| formula | symmetry | case | functional | remark | result |
|---|---|---|---|---|---|
| CuGePS | R3m | P vacancy, in the growth that favours it most | r2SCAN with HSE06 band edges | further charges may be stable | formation energy with Fermi level in mid gap 2.23 eV |
| BiInS3 | Pnma | Bi vacancy, in the growth that favours it most | r2SCAN+rVV10 with HSE06 band edges | further charges may be stable | formation energy with Fermi level at valence band top (charge +3) -0.57 eV; formation energy with Fermi level at valence band top (charge +2) 0.17 eV; formation energy with Fermi level at valence band top (charge +1) 0.49 eV; formation energy with Fermi level at valence band top (charge 0) 2.21 eV; formation energy with Fermi level at valence band top (charge -1) 3.11 eV; formation energy with Fermi level at valence band top (charge -2) 4.69 eV |
| Ag<sub>2</sub>InBS<sub>4</sub> | I-4 | V<sub>In</sub>, at the defect's most favorable μ limit | r2SCAN with HSE06 band edges | - | formation energy with Fermi level at valence band top (charge +2) 1.38 eV; formation energy with Fermi level at valence band top (charge +1) 1.09 eV; formation energy with Fermi level at valence band top (charge -1) 2.95 eV; formation energy with Fermi level at valence band top (charge -2) 4.35 eV; formation energy with Fermi level at valence band top (charge -3) 5.32 eV |
| monoclinic ZrO2 | P21/c | C on O's site next to a vacancy of O | HSE06 hybrid DFT | C_O–v_O(+8) is lower with its parts further apart; the host may rearrange around C_O–v_O(+8); C_O–v_O(+8) may not be converged; C_O(+6) may not be converged | binding energy (positive if they attract) (Fermi level at the host's own trapped hole's level) -2.09 eV |
| wurtzite aluminum nitride | - | B<sub>Al</sub>–Hf<sub>Al</sub> complex | HSE06 hybrid DFT | - | binding energy (positive if they attract) (B_Al(+1) + Hf_Al(+1) → B_Al–Hf_Al(+2)) -0.18 eV; binding energy (positive if they attract) (B_Al(0) + Hf_Al(+1) → B_Al–Hf_Al(+1)) 0.17 eV; binding energy (positive if they attract) (B_Al(0) + Hf_Al(0) → B_Al–Hf_Al(0)) 0.42 eV; binding energy (positive if they attract) (B_Al(0) + Hf_Al(-1) → B_Al–Hf_Al(-1)) 0.81 eV |
| tetragonal zinc orthotitanate | - | Al<sub>Ti</sub> | HSE06 hybrid DFT | - | transition level above valence band (+1/-1) 0.83 eV; transition level below conduction band (+1/-1) 3.33 eV |
| Ni3Si0.75Ge0.25 | Pm-3m | random alloy | r2SCAN meta-GGA | - | formation energy -0.39 eV per atom |
| InGa<sub>2</sub>N<sub>3</sub> | Cmc2<sub>1</sub> | (110)-oriented surface, terminated by InGaN over N, from the bulk band edges | HSE06 hybrid DFT | - | ionization energy 5.97 eV |